First-principles data

formula  space group  system  method  remark  formation energy with Fermi level in mid gap [eV]
orthorhombic MgO5Se2  Pbcn, no. 60  point defect Li_{i}, under the most favorable growth conditions for the defect  r2SCAN with HSE06 band edges  further charges may be stable  1.53
orthorhombic B2BaSe6  Cmce, no. 64  point defect S_{Se}, Wyckoff site 8f, x = 0, y = 0.1, z = 0.36, optimal growth conditions for forming this defect  r2SCAN with HSE06 band edges  further charges may be stable  0.11
Cu2GaBS4  I-4  F on S's site, in the growth that favours it most  r2SCAN with HSE06 band edges  further charges may be stable  2.00
trigonal InLiMo3O8  P3m1, no. 156  point defect Mo_{In}, under the most favorable growth conditions for the defect  r2SCAN with HSE06 band edges  further charges may be stable  -0.04
tetragonal MgSe2Zn  I-42d, no. 122  point defect Zn_{Mg}, under the most favorable growth conditions for the defect  r2SCAN+rVV10 with HSE06 band edges  -  0.00
triclinic Ge8SSe7  P-1, no. 2  point defect As_{Ge}, Wyckoff position 2i (0.35, 0.46, 0.12), at the chemical potential limit that most favours the defect  r2SCAN+rVV10 with HSE06 band edges  -  1.01
trigonal BaCu2S4Sn  P3121, no. 152  point defect Fe_{Sn}, under the most favorable growth conditions for the defect  r2SCAN with HSE06 band edges  further charges may be stable  0.28
Sr6SeS5  C2/m  Se on S's site, site 4g at 0 0.33 0, in the growth that favours it most  r2SCAN+rVV10 with HSE06 band edges  -  0.03